Calculated properties

Calculations on InB3N4 [P-43m] (at 3 GPa) with PET-OMat-S (machine-learned potential) yield a Tr(κL)/3 at 300 K of 9.944 W/mK and an average κL at 300 K (isotopically pure) of 10.02 W/mK. With GGA-PBEsol, we obtain for wurtzite AlN a Tr(κL)/3 at 300 K of 309.0 W/mK, a phonon thermal conductivity κph in the plane normal to c at 300 K of 319.3 W/mK, a lattice thermal conductivity parallel to c (300 K) of 288.4 W/mK and an average κL at 300 K (isotopically pure) of 309.4 W/mK. Measurements on it find a thermal conductivity of 2.5 W/(cm K) (wurtzite, single crystal, 300 K), a thermal conductivity of 180 W/(m K) (wurtzite, ceramic) and a thermal conductivity of 180 W/(m K) (substrate ceramic). With PET-OMAD-S (machine-learned potential), we obtain for monoclinic Ga2O3 a Tr(κL)/3 at 300 K of 15.74 W/mK and an average κL at 300 K (isotopically pure) of 15.90 W/mK. Experiment gives Ga2O3 (C2/m) a thermal conductivity of 21 W/(m K) (β). Calculations on AgZn2GaSe4 [I-42m] with PET-OMat-S (machine-learned potential) yield a Tr(κL)/3 at 300 K of 2.952 W/mK, a phonon thermal conductivity κph in the plane normal to c at 300 K of 3.001 W/mK, a lattice thermal conductivity parallel to c (300 K) of 2.853 W/mK and an average κL at 300 K (isotopically pure) of 2.982 W/mK. Calculations on HgAg2GeS4 [I-42m] with GGA-PBEsol (remark: doubtful: two programs disagree under PBEsol) yield a Tr(κL)/3 at 300 K of 0.710 W/mK, a phonon thermal conductivity κph in the plane normal to c at 300 K of 0.760 W/mK, a lattice thermal conductivity parallel to c (300 K) of 0.610 W/mK and an average κL at 300 K (isotopically pure) of 0.713 W/mK. With rev-vdW-DF2, we obtain for SnZrS4 [P3m1] ((2+2) SL) (remark: doubtful: the k-mesh, or the interpolation on it, may be too coarse) a Tr(κL)/3 at 300 K of 7.739 W/mK, a phonon thermal conductivity κph in the plane normal to c at 300 K of 11.08 W/mK, a lattice thermal conductivity parallel to c (300 K) of 1.060 W/mK and an average κL at 300 K (isotopically pure) of 7.888 W/mK. Calculations on Hf2N2Se [P-3m1] with PET-OMat-S (machine-learned potential) yield a Tr(κL)/3 at 300 K of 13.82 W/mK, a phonon thermal conductivity κph in the plane normal to c at 300 K of 17.42 W/mK, a lattice thermal conductivity parallel to c (300 K) of 6.616 W/mK and an average κL at 300 K (isotopically pure) of 14.81 W/mK. Calculations on ordered Ga0.25Al0.75N [P-4m2] (+2% isotropic strain within the (100) plane) with PET-OMat-S (machine-learned potential) yield a Tr(κL)/3 at 300 K of 86.49 W/mK, a phonon thermal conductivity κph in the plane normal to c at 300 K of 105.2 W/mK, a lattice thermal conductivity parallel to c (300 K) of 49.10 W/mK and an average κL at 300 K (isotopically pure) of 89.18 W/mK.